Computed values

## strontium antimonide (SrSb5) (No. 12)
r2SCAN+rVV10 results
mean Bader basin volume (Sr): 20.5 Å³
mean Bader basin volume (Sb): 32.2 Å³

## chalcopyrite CuGaS2 (I-42d)
r2SCAN results
mean Bader basin volume (Cu): 13.8 Å³
mean Bader basin volume (Ga): 12.5 Å³
mean Bader basin volume (S): 24.1 Å³